Calculated properties

LaTeF in No. 187 by PET-OMAD-S (machine-learned potential) => G_VRH 29.87 GPa, VRH-averaged elastic modulus E 73.60 GPa, single-crystal elastic constant C11 71.31 GPa, single-crystal elastic constant C12 40.35 GPa, single-crystal elastic constant C13 15.79 GPa, single-crystal elastic constant C33 129.0 GPa
Nb3TiC2P2 in No. 156 by MACE-MPA-0 (machine-learned potential) => G_VRH 129.9 GPa, VRH-averaged elastic modulus E 328.1 GPa, single-crystal elastic constant C11 372.4 GPa, single-crystal elastic constant C12 128.1 GPa, single-crystal elastic constant C13 176.3 GPa, single-crystal elastic constant C33 377.4 GPa